Simulation summary

amorphous InGaZnO₄ quenched at 270 K/ps, O atom (bonded to 2 In and 1 Zn; 2.90 Å from the defect) (the lower in coupling of 2 such) at an O vacancy (charge 0; the missing O was bonded to 1 In, 2 Ga and 1 Zn; nearest metals In at 1.2 Å, Ga at 1.7 Å, Ga at 2.3 Å, Zn at 2.6 Å and In at 3.6 Å) by r2SCAN (remark: such values missed their lab check; a learned potential made the glass) => ¹⁷O quadrupolar coupling constant C_Q 4.69 MHz, quadrupolar asymmetry parameter η_Q 0.80